Simulation summary

DFT (PBEsol) run on Cd5ZnSeS3Te2 (Cm, monoclinic) finished: lowest zone-centre optic mode frequency (negative when imaginary) = 31.09 cm⁻¹
r2SCAN meta-GGA run on Sc4As3Te (Cmmm, orthorhombic) finished: lowest zone-centre optic mode frequency (negative when imaginary) = 95.88 cm⁻¹
r2SCAN meta-GGA run on HgCd4SeTe4 (R3m), +1.5% biaxial strain in the (0001) plane finished: lowest zone-centre optic mode frequency (negative when imaginary) = 18.18 cm⁻¹
r2SCAN meta-GGA run on ScCu4Zn (F-43m, cubic) finished: lowest zone-centre optic mode frequency (negative when imaginary) = 99.54 cm⁻¹
PET-OMAD-S (machine-learned potential) run on Pb2CaSbBr2Cl (P4/mmm, tetragonal) finished: lowest zone-centre optic mode frequency (negative when imaginary) = 19.78 cm⁻¹
DFT-LDA run on AlTe (aluminium monotelluride) (Fm-3m, cubic), +1.5% uniaxial strain along [001], other dimensions held finished: lowest zone-centre optic mode frequency (negative when imaginary) = 117.4 cm⁻¹
HSE06 hybrid DFT run on Rb2CdCl2Br2 (I4/mmm) finished: lowest zone-centre optic mode frequency (negative when imaginary) = 40.64 cm⁻¹
DFT (PBEsol) run on LaRu2SiAs (I4mm, tetragonal), +1% biaxial strain in the (001) plane finished: lowest zone-centre optic mode frequency (negative when imaginary) = 114.9 cm⁻¹
r2SCAN meta-GGA run on HgGa4As4Te (R3m, rhombohedral) finished: lowest zone-centre optic mode frequency (negative when imaginary) = 14.29 cm⁻¹
r2SCAN meta-GGA run on CuIn3Sb2S2 (P-4m2, tetragonal) (remark: doubtful) finished: lowest zone-centre optic mode frequency (negative when imaginary) = 31.75 cm⁻¹
HSE06 hybrid DFT run on YZn2Ga2 (I4/mmm, tetragonal), at 4.5 GPa finished: lowest zone-centre optic mode frequency (negative when imaginary) = 92.76 cm⁻¹
HSEsol run on Ti2CuGe (P4/mmm, tetragonal) finished: lowest zone-centre optic mode frequency (negative when imaginary) = 128.8 cm⁻¹
HSE06 hybrid DFT run on MgCd2Zn2S5 (Imm2), -0.5% biaxial strain in the (001) plane finished: lowest zone-centre optic mode frequency (negative when imaginary) = 46.34 cm⁻¹
r2SCAN meta-GGA run on Sc4Al3N7 (R3m, rhombohedral) finished: lowest zone-centre optic mode frequency (negative when imaginary) = 100.1 cm⁻¹, average electronic part of the relative permittivity = 7.736, long-wavelength index of refraction (isotropic average) = 2.781
PET-OMat-S (machine-learned potential) run on NaMoCl6 (R-3), +2% uniaxial strain along [0001] finished: lowest zone-centre optic mode frequency (negative when imaginary) = 48.16 cm⁻¹
PET-OMat-S (machine-learned potential) run on AuGeBi (P3m1, trigonal) (remark: doubtful: it relaxed to a cell whose proportions differ from the given one's by over 8%) finished: lowest zone-centre optic mode frequency (negative when imaginary) = 64.66 cm⁻¹
r2SCAN meta-GGA run on FeCuC5N6O (I4mm, tetragonal) finished: lowest zone-centre optic mode frequency (negative when imaginary) = 10.38 cm⁻¹
r2SCAN meta-GGA run on SrZrSi2O7 (C2, monoclinic) finished: lowest zone-centre optic mode frequency (negative when imaginary) = 56.53 cm⁻¹, average electronic part of the relative permittivity = 3.188, long-wavelength index of refraction (isotropic average) = 1.786
r2SCAN meta-GGA run on Ga2SbS4 (I4/m, tetragonal), +1.6% biaxial strain in the (001) plane finished: lowest zone-centre optic mode frequency (negative when imaginary) = -42.37 cm⁻¹
SevenNet-0+D3(BJ) (machine-learned potential) run on Zn2TiSnO6 (R3) finished: lowest zone-centre optic mode frequency (negative when imaginary) = 116.0 cm⁻¹
PET-OMAD-S+D3(BJ) (machine-learned potential) run on Cd2Al2Se3Te2 (P-3m1) finished: lowest zone-centre optic mode frequency (negative when imaginary) = 28.72 cm⁻¹
rVV10 run on Ti5S2Se6Te2 (P3m1, trigonal), +1% biaxial strain in the (0001) plane finished: lowest zone-centre optic mode frequency (negative when imaginary) = 15.44 cm⁻¹
DFT (PBEsol) run on KBiO2 (C2/c, monoclinic) finished: lowest zone-centre optic mode frequency (negative when imaginary) = 64.18 cm⁻¹, average electronic part of the relative permittivity = 4.391, long-wavelength index of refraction (isotropic average) = 2.095
DFT (PBEsol) run on GaB3P3Sb (Cm, monoclinic) finished: lowest zone-centre optic mode frequency (negative when imaginary) = 87.44 cm⁻¹
r2SCAN meta-GGA run on MoNi5 (Cmmm, orthorhombic) finished: lowest zone-centre optic mode frequency (negative when imaginary) = 168.2 cm⁻¹
DFT (PBEsol) run on WRu5Al4 (P4/mmm, tetragonal) finished: lowest zone-centre optic mode frequency (negative when imaginary) = 73.62 cm⁻¹
HSE06 hybrid DFT run on BaSrCu2As2 (P-3m1, trigonal) finished: lowest zone-centre optic mode frequency (negative when imaginary) = 77.84 cm⁻¹
Stillinger-Weber (force field) run on hexagonal cadmium(II) selenide, +1% biaxial strain in the (10-10) plane finished: lowest zone-centre optic mode frequency (negative when imaginary) = 73.02 cm⁻¹
MACE-MPA-0 (machine-learned potential) run on GdScO2 (R-3m), at 12 GPa finished: lowest zone-centre optic mode frequency (negative when imaginary) = 118.5 cm⁻¹
r2SCAN meta-GGA run on Rb2Cs2HgP2 (R-3m) finished: lowest zone-centre optic mode frequency (negative when imaginary) = 36.72 cm⁻¹, average κL at 300 K = 0.624 W/(m K), κL (⊥ c, 300 K) = 0.632 W/(m K), lattice thermal conductivity κL along c at 300 K = 0.608 W/(m K), directionally averaged lattice thermal conductivity at 300 K without isotope scattering = 0.625 W/(m K)
DFT (PBEsol) run on CrMoSi3C5 (R3m, rhombohedral) finished: lowest zone-centre optic mode frequency (negative when imaginary) = 87.54 cm⁻¹
r2SCAN meta-GGA run on Cs2LiAlF6 (P-3m1, trigonal), on the lattice of Cs2LiRhF6 finished: lowest zone-centre optic mode frequency (negative when imaginary) = 41.81 cm⁻¹, average electronic part of the relative permittivity = 2.075, long-wavelength index of refraction (isotropic average) = 1.441, signed birefringence (nε − nω) = -0.013